At the r2SCAN level, GdNiP [#194] shows a density of states within about 0.4 eV of the Fermi level of 0.399 states/eV per atom, a spin polarisation near the Fermi level of 28.91 % and a largest spin moment on one atom of 7.178 μB.